rev-vdW-DF2//r²SCAN+rVV10 gives the reaction Ru(tmm)(CO)3 → Ru(tmm)(CO)2* + CO (Ru(tmm)(CO)3 = tricarbonyl(trimethylenemethane)ruthenium) at a full inhibitor layer of butylphosphonic acid (bound by BuPO3H2 → PC4H10O3* + H*; 2.8 per nm²) on OH-covered wurtzite CoO(0001) (5.7 bridging OH/nm²) as a model for the native oxide on Co (in-plane cell area 1.40 nm²) (remark: not checked against measurements; a product has no bond to the surface, and might desorb; this method nearly closes the oxide's gap) a reaction energy (from the separated reactants to the adsorbed products) of 1.55 eV and a reaction energy (from the separated reactants to the separated products) of 1.74 eV. RPBE//r²SCAN+rVV10 gives the reaction N-H* + Ru(dmbd)(CO)3 → N-Ru(CO)3(dmbd·H)* (Ru(dmbd)(CO)3 = tricarbonyl(2,3-dimethylbutadiene)ruthenium) on TiN(111) fully covered by NH groups sitting where the next N atoms would be (in-plane cell area 0.93 nm²) (remark: not checked against measurements; the path was followed in a higher electronic state) a reaction energy (from the separated reactants to the adsorbed products, with the surface annealed) of 1.93 eV. rev-vdW-DF2//r²SCAN+rVV10 gives the reaction N-H* + Ru(tmm)(CO)3 → N-Ru(CO)3(tmm·H)* (Ru(tmm)(CO)3 = tricarbonyl(trimethylenemethane)ruthenium) at a full inhibitor layer of phenol (bound by phenol → C6H5O* + H*; 1.7 per nm²) on a-Si$_{3}$N$_{4}$ with 4.3 NH$_{2}$/nm² and 4.3 NH/nm² (in-plane cell area 1.16 nm²) (remark: not checked against measurements; its edge-sharing tetrahedra may be unusually reactive; one patch of a glass that a learned potential made; the slab has a lower form) a reaction energy (from the separated reactants to the adsorbed products) of 0.38 eV. r²SCAN+rVV10 gives the reaction HfCl4 → HfCl4* (between the inhibitors) at a full inhibitor layer of aniline (bound by aniline → aniline*; 3.3 per nm²), less one molecule per cell, on amorphous HfO2 with 6.7 F per nm² (1.19 nm² cell) (remark: not checked against measurements; one patch of a glass that a learned potential made; the slab has a lower form) a reaction energy (from the separated reactants to the adsorbed products) of -1.94 eV. r²SCAN+rVV10 predicts that the reaction O-H* + Zr(NMe2)4 → O-Zr(NMe2)3* + HNMe2 (Zr(NMe2)4 = tetrakis(dimethylamido)zirconium) on Ru(0001) surface covered by disordered RuO$_{2}$ with 3.8 OH/nm² (Ru native-oxide model) (in-plane cell area 1.57 nm²) (remark: not checked against measurements; one patch of a glass that a learned potential made) has a reaction energy (from the separated reactants to the adsorbed products) of -4.14 eV, a reaction energy (from the separated reactants to the separated products) of -2.65 eV, a reaction energy (from the separated reactants to the separated products, with the surface annealed) of -2.76 eV and a desorption energy of the gaseous product of 1.49 eV. r²SCAN+rVV10 gives the reaction O-H* + RuO4 → O-RuO3(OH)* on amorphous InGaZnO$_{4}$ surface with an OH density of 6.9 nm⁻² (in-plane cell area 1.16 nm²) (remark: not checked against measurements; one patch of a glass that a learned potential made; the slab has a lower form) a reaction energy (from the separated reactants to the adsorbed products) of -0.14 eV. optB88-vdW//r²SCAN+rVV10 predicts that the reaction [C6H6N]* + Ru(EtCp)(NC4H4) → EtCp* + [C6H6N]Ru(NC4H4) (Ru(EtCp)(NC4H4) = (ethylcyclopentadienyl)(pyrrolyl)ruthenium) at a full inhibitor layer of aniline (bound by aniline → C6H6N* + ½ H2; 5.4 per nm²) on bare Cu(111) (1.48 nm² cell) (remark: not checked against measurements; a surface atom is drawn up, over an unknown barrier) has a reaction energy (from the separated reactants to the separated products) of 3.93 eV. HSE06-D3(BJ)//r²SCAN+rVV10 gives the reaction Ru(chd)(cymene·H)* + H2 → RuH(chd)* + cymene·H2 (with further changes of bonds) on amorphous WO3 with 4.1 OH per nm² (a model of tungsten's native oxide), carrying the product of O-H* + Ru(cymene)(chd) → O-Ru(chd)(cymene·H)* (in-plane cell area 1.46 nm²) (remark: not checked against measurements; one patch of a glass that a learned potential made; other bonds change too) a reaction energy (from the separated reactants to the adsorbed products) of -0.59 eV, a reaction energy (from the separated reactants to the separated products) of 1.04 eV and a desorption energy of the gaseous product of 1.63 eV. HSE06-D3(BJ)//r²SCAN+rVV10 gives the reaction Si-H* + MoCl5 → Si-Cl* + MoHCl4 at a full inhibitor layer of butanethiol (bound by BuSH + NH2* → C4H9S* + NH3; 3.4 per nm²), less one molecule per cell, on Si(100)(2×1) saturated with one NH$_{2}$/H pair per dimer (all NH$_{2}$ on one side of the row) (in-plane cell area 1.18 nm²) (remark: not checked against measurements) a reaction energy (from the separated reactants to the adsorbed products) of -1.22 eV and a reaction energy (from the separated reactants to the separated products) of -0.35 eV. r²SCAN+rVV10 predicts that the reaction Ge-H* + MoCl5 → Ge-MoCl4* + HCl on Ge(100) (2×1) reconstructed surface with every dimer atom capped by one H (in-plane cell area 1.28 nm²) (remark: not checked against measurements) has a reaction energy (from the separated reactants to the adsorbed products) of -0.80 eV, a reaction energy (from the separated reactants to the separated products) of -0.55 eV and a desorption energy of the gaseous product of 0.25 eV. rev-vdW-DF2//r²SCAN+rVV10 predicts that the reaction C8H18O3P* + H2O → OctPO3H2 + OH* at a full inhibitor layer of octylphosphonic acid (bound by OctPO3H2 → PC8H18O3* + ½ H2; 5.7 per nm²) on bare Ru(0001) slab (in-plane cell area 1.57 nm²) (remark: r2SCAN+rVV10 missed its lab check on layers' densities and losses; other bonds change too; the gaseous product is hardly bound there) has a reaction energy (from the separated reactants to the adsorbed products) of 2.39 eV. optB88-vdW//r²SCAN+rVV10 predicts that the reaction Ru(PhEt)(Et-chd) → Ru(PhEt)* + Et-chd (with further changes of bonds; Ru(PhEt)(Et-chd) = (1-ethyl-1,4-cyclohexadiene)(ethylbenzene)ruthenium) on α-cristobalite SiO$_{2}$(101) slab terminated by single silanols at a coverage of 4.9 nm⁻² (in-plane cell area 1.63 nm²) (remark: not checked against measurements; other bonds change too) has a reaction energy (from the separated reactants to the adsorbed products) of 0.06 eV, a reaction energy (from the separated reactants to the separated products) of 0.50 eV and a desorption energy of the gaseous product of 0.44 eV. optB88-vdW//r²SCAN+rVV10 gives the reaction Ru(EtCp)(NC4H4) → Ru(NC4H4)* + EtCp* (Ru(EtCp)(NC4H4) = (ethylcyclopentadienyl)(pyrrolyl)ruthenium) on bare cubic TaN(100), distorted (1.54 nm² cell) (remark: not checked against measurements; a structure isn't fully relaxed; its electronic state is in doubt; the ideal slab's distortion is peculiar to this cell) a reaction energy (from the separated reactants to the adsorbed products, with the surface annealed) of -2.64 eV. rev-vdW-DF2//r²SCAN+rVV10 gives the reaction Hf(NMe2)4 → Hf(NMe2)3* + NMe2* (Hf(NMe2)4 = tetrakis(dimethylamido)hafnium) at a full inhibitor layer of aniline (bound by aniline → C6H6N* + ½ H2; 3.5 per nm²), less one molecule per cell, on O-precovered W(110) (θ = 0.5 ML, threefold hollows, 2×1 structure) (in-plane cell area 1.70 nm²) (remark: not checked against measurements) a reaction energy (from the separated reactants to the adsorbed products) of -0.18 eV. r²SCAN+rVV10 gives the reaction InCp → C5H4In* + H* (by C-H scission; InCp = (cyclopentadienyl)indium) at a full inhibitor layer of (dimethylamino)trimethylsilane (bound by SiMe3(NMe2) → SiC5H14N* + ½ H2; 2.0 per nm²) on bare Mo(110) slab (in-plane cell area 1.54 nm²) (remark: not checked against measurements; the inhibitors move aside, over an unknown barrier) a reaction energy (from the separated reactants to the adsorbed products) of -2.02 eV. HSE06-D3(BJ)//r²SCAN+rVV10 predicts that the reaction [C8H17O3P]H* + MoO2Cl2 → [C8H17O3P]MoO2Cl* + HCl at a full inhibitor layer of octylphosphonic acid (bound by OctPO3H2 → OctPO3H2*; 4.5 per nm²), less one molecule per cell, on amorphous Al$_{2}$O$_{3}$ surface with an OH density of 7.2 nm⁻² (in-plane cell area 1.11 nm²) (remark: not checked against measurements; a chelated product may be lower; one patch of a glass that a learned potential made; the reference layer relaxed to a lower form; the slab has a lower form) has a reaction energy (from the separated reactants to the separated products) of 0.17 eV.